formula; space group; theory; result
Sr8AuSb5; I-4; r²SCAN shifted to the HSE06 gap + spin-orbit coupling; "refractive index in the long-wavelength limit 3.22; high-frequency dielectric constant 10.4; index of refraction at 589 nm 3.35; Δn (long-wavelength limit) 0.133; birefringence at 589 nm 0.258; direct absorption onset at α = 1 μm⁻¹ 1.08 eV"
InCo4Mg; F-43m, #216; r2SCAN meta-GGA; "absorption cross section per unit volume of a small sphere in water from 400 to 700 nm 21 μm²/μm³; absorption cross section per unit volume of a small sphere in water from 700 to 1350 nm 4.3 μm²/μm³"
AgScV2O7; C2; GW (G₀W₀@r²SCAN); "theoretical E_g (direct) 3.89 eV; Z(VBM) 0.72; renormalisation factor Z at the conduction-band minimum 0.73; bandgap calculated with spin–orbit coupling (SOC) 3.63 eV; theoretical lowest direct bandgap including spin-orbit interaction 3.82 eV"
PtGeAs; P21/c, #14; r2SCAN meta-GGA; "distance between the nearest platinum and germanium atoms 2.46 Å; distance between the nearest germanium and arsenic atoms 2.47 Å"
Sn3SrSb4; Pnma, #62; r²SCAN+rVV10; "4d-projected local density of states at the Fermi level per eV per strontium atom 0.017; 5s-projected local density of states at the Fermi level per eV per tin atom 0.007; 5p-projected local density of states at the Fermi level per eV per tin atom 0.012; 5s-projected local density of states at the Fermi level per eV per antimony atom 0.004; 5p-projected local density of states at the Fermi level per eV per antimony atom 0.020"
TaIn3O7; P-1, #2; r2SCAN meta-GGA; "5s-projected electron count per In site in the occupied bands 0.6; VBM-referenced center of mass of the occupied In 5s partial DOS -4.73 eV; 5p-projected electron count per In site in the occupied bands 0.7; VBM-referenced center of mass of the occupied In 5p partial DOS -3.07 eV; 5d-projected electron count per Ta site in the occupied bands 2.3; VBM-referenced center of mass of the occupied Ta 5d partial DOS -3.87 eV"
Ni3FeCa2P4; P-4m2, #115; r2SCAN meta-GGA; "rigidity modulus 58.3 GPa; Young modulus 149 GPa; Poisson's ratio 0.28; ρ_calc 4.97 g cm⁻³; bulk modulus B 114 GPa; universal elastic anisotropy (A_U) 0.15"
NiTi2; I4/mmm, #139; r2SCAN meta-GGA; "rigidity modulus 65.2 GPa; Young modulus 171 GPa; Poisson's ratio 0.31; ρ_calc 5.92 g cm⁻³; bulk modulus B 152 GPa; universal elastic anisotropy (A_U) 0.39"
Ga2Pt3Ge; P21/m, #11; r2SCAN meta-GGA; "Im ε_inter at ħω = 3 eV 15; Im ε_inter at ħω = 5 eV 8.5"
AuSn5As4; I4/mmm; r2SCAN meta-GGA; E_f -0.1 eV per atom
Cs3KNa2As2; P3m1; r²SCAN+rVV10; E_f -0.5 eV per atom
Nb2RhIr5; Pbam; r2SCAN meta-GGA; maximum ρλ over the transport axes 18.0 ×10⁻¹⁶ Ω m²
Zn5CuRh4; P4/mmm, #123; r2SCAN meta-GGA; E_f -0.4 eV per atom
OsBr3Cl2; P-1; r²SCAN+rVV10; "E_hull 3 meV per atom; cohesive energy 3.01 eV per atom; ρ_calc 5.12 g cm⁻³; ΔH_f (incl. SOC) -0.399 eV per atom"
In5Se5Br; Pmn21, #31; r²SCAN+rVV10 shifted to the HSE06 gap; "refractive index in the long-wavelength limit 3.01; high-frequency dielectric constant 9.06; index of refraction at 589 nm 3.47; Δn (long-wavelength limit) 0.099; birefringence at 589 nm 0.173; direct absorption onset at α = 1 μm⁻¹ 1.34 eV"
C10H6N4O4; P21/c, #14; HSE06 hybrid DFT; theoretical bandgap 3.1 eV